According to r2SCAN, a (001)-oriented tetragonal La2Ni4ZnSi3 surface in P4mm, #99 (slab: large) has an E_ads(H) from r2SCAN of -0.28 eV, an E_ads(S) from r2SCAN of -3.362 eV and a r2SCAN adsorption energy of H relative to that of S of 3.08 eV.
According to r2SCAN, a (0001)-oriented hexagonal Zr4SiC2 surface in P63/mmc, #194 (slab: large) has an E_ads(H) from r2SCAN of -1.51 eV.
According to r2SCAN, the (110) surface of Hf2MoPd in Fm-3m (slab: large) has an E_ads(H) from r2SCAN of -1.12 eV, an E_ads(S) from r2SCAN of -3.10 eV and a r2SCAN adsorption energy of H relative to that of S of 1.98 eV.
According to r2SCAN, a (101)-oriented tetragonal Zr4ON surface in I41md, #109 has an E_ads(H) from r2SCAN of -1.35 eV.
At the r2SCAN level, tetragonal Nb4GaB in P4/mcc, #124 (remark: −1.00 eV and −1.11 eV on other faces) shows an E_ads(H) from r2SCAN of -0.90 eV.
According to r2SCAN, a (20-1)-oriented monoclinic Zr2Ni6Cu surface in C2/m, #12 has an E_ads(H) from r2SCAN of -1.01 eV.
According to r2SCAN, the (102) surface of ScZr3C3O in Amm2 (slab: large) has an E_ads(H) from r2SCAN of -0.36 eV.
At the r2SCAN level, the (001) surface of Sc2Mg2Co in I4/mmm shows an E_ads(H) from r2SCAN of -0.05 eV, a r2SCAN Ead(CH3) of 0.73 eV and a difference in adsorption energy (H minus CH3) at the r2SCAN level of -0.78 eV.